Computed values

formula & theory & interface energy [J/m²] \\
\hline
Ru on top of AlGaSb2 (110) & r²SCAN & 0.95 \\
Al on top of diamond (001) & r²SCAN & 3.42 \\